Calculated properties

Crystal & Space group & Case & Theory & Remark & Result \\
\hline
MnPd3Al4 & P4/mmm & (110) surface, 6.3 Å film & HSE12 & doubtful & work function 4.86 eV \\
Li$_{2}$NiO$_{3}$ & C2/m & (010)-oriented surface, film thickness 8.4 Å & DFT (PBEsol) & - & net magnetic moment 0.17 μB per atom \\
Na$_{2}$MgSnSe$_{4}$ & I-4 & - & HISS & - & calculated smallest direct gap 3.062 eV; hole mass (harmonic mean over directions) 0.647 m_e \\
CaZn & P6$_{3}$/mmc & Mg$_{Zn}$ center (site 2 of 2), site fraction 1/16 & DFT (PBEsol) & - & substitution energy 0.75 eV \\